{"compound": "CH2C(O)CHC(CH2)O(ads) → CH2CCHC(CH2)O(ads) + O(ads) on the Mo(111) surface", "method": "RPBE//rev-vdW-DF2", "activation energy from the adsorbed reactant [eV]": 0.70}
{"compound": "PF3(ads) → PF2(ads) + F(ads) on the Ir(111) surface", "method": "r2SCAN+rVV10//rev-vdW-DF2", "remark": "the same calculation in rev-vdW-DF2 missed its lab check", "activation energy from the adsorbed reactant [eV]": 1.43, "transition-state energy referenced to the vapor-phase reactant [eV]": -1.07}
{"compound": "CH3CH(CH3)OH(ads) → CH3CH(CH2)OH(ads) + H(ads) on the Rh(111) surface", "method": "rev-vdW-DF2", "remark": "this method missed its lab check", "activation energy from the adsorbed reactant [eV]": 0.68, "transition-state energy referenced to the vapor-phase reactant [eV]": -0.15}
{"compound": "the reaction SiICH2CHCH2* → SiCH2CHCH2* + I* on Co/Si-terminated CoSi(100)", "method": "optB88-vdW//rev-vdW-DF2", "remark": "the same calculation in rev-vdW-DF2 missed its lab check", "activation energy from the adsorbed reactant [eV]": 0.37}
{"compound": "loss of one H atom from adsorbed CHNH2 to the surface, forming CHNH* and H*, on Si-terminated NiSi2(111)", "method": "r2SCAN+rVV10//rev-vdW-DF2", "remark": "the same calculation in rev-vdW-DF2 missed its lab check", "activation energy from the adsorbed reactant [eV]": 0.78}
{"compound": "SiH2OH* dissociation to SiHOH* + H* over the Ru/Si-terminated CsCl-type RuSi(110) slab", "method": "RPBE//rev-vdW-DF2", "activation energy from the adsorbed reactant [eV]": 0.56}
{"compound": "C2_ads → 2 C_ads on CoAl(110) (Al/Co-term.)", "method": "optB88-vdW//rev-vdW-DF2", "remark": "the same calculation in rev-vdW-DF2 missed its lab check; the program warned about an electronic state; the saddle has no imaginary mode on a rigid slab; the surface itself rearranges", "activation energy from the adsorbed reactant [eV]": 1.28}
{"compound": "dissociation of adsorbed SiH2CH3 to adsorbed CH3 and SiH2 on Sc/Si-terminated ScSi(010) (c < a < b setting)", "method": "RPBE//rev-vdW-DF2", "remark": "the program warned about an electronic state", "activation energy from the adsorbed reactant [eV]": 0.98}
{"compound": "PO* → O* + P* on Al-terminated γ-TiAl(110)", "method": "optB88-vdW//rev-vdW-DF2", "remark": "the same calculation in rev-vdW-DF2 missed its lab check", "activation energy from the adsorbed reactant [eV]": 0.02}
{"compound": "the reaction Al(CH3CH(CH2)CH3)2Cl* → Al(CH3CH(CH2)CH3)Cl* + CH3CH(CH2)CH3* on Al/Sc-terminated Al3Sc(111)", "method": "rev-vdW-DF2", "remark": "this method missed its lab check", "activation energy from the adsorbed reactant [eV]": 0.62, "transition-state energy referenced to the vapor-phase reactant [eV]": -1.29}
{"compound": "reaction Mo((CH3)3CN)2(N(CH3)2)* → Mo((CH3)3CN)2* + N(CH3)2* on Si-terminated tetragonal MoSi2(112)", "method": "rev-vdW-DF2", "remark": "this method missed its lab check; the barrier may be too low, as DFT didn't follow the whole path", "activation energy from the adsorbed reactant [eV]": 0.38}
{"compound": "the reaction CH3NH2* → CH2NH2* + H* on Al-terminated RuAl(100)", "method": "r2SCAN+rVV10//rev-vdW-DF2", "remark": "the same calculation in rev-vdW-DF2 missed its lab check; the program warned about an electronic state", "activation energy from the adsorbed reactant [eV]": 1.53}
{"compound": "reaction Ru(C2H5)Cp(CO)2* → Ru(C2H5)Cp(CO)* + CO* on Ru(0001) precovered with 7.5 H per nm²", "system": "cell cross-section 1.59 nm^2", "method": "optB88-vdW//rev-vdW-DF2", "remark": "the same calculation in rev-vdW-DF2 missed its lab check on clean surfaces' barriers", "activation energy from the adsorbed reactant [eV]": 0.00, "transition-state energy referenced to the vapor-phase reactant [eV]": -2.44, "change in apparent activation energy relative to the clean surface, both measured from the gas phase [eV]": 0.15}
{"compound": "scission of CH3NCH2* into CH2NCH2* and H* on the (100) face of the δ phase of Ni2Si terminated by Ni (axes b < a < c)", "method": "rev-vdW-DF2", "remark": "this method missed its lab check", "activation energy from the adsorbed reactant [eV]": 0.65, "transition-state energy referenced to the vapor-phase reactant [eV]": -0.85}
{"compound": "reaction Ni(iPr-amd)2* → Ni(iPr-amd)* + iPr-amd* on Al/Ni-terminated NiAl(110)", "system": "iPr-amd: N,N'-diisopropylacetamidinate", "method": "RPBE//rev-vdW-DF2", "remark": "the barrier may be far too high, as the path may not begin at the reactant's lowest pose; only an estimate, as no saddle converged; the reactant is unbound in this method, so this means little", "activation energy from the adsorbed reactant [eV]": 1.23}
{"compound": "the reaction CHNH* → CNH* + H* on Co/Si-terminated CoSi2(110)", "method": "RPBE//rev-vdW-DF2", "activation energy from the adsorbed reactant [eV]": 1.56}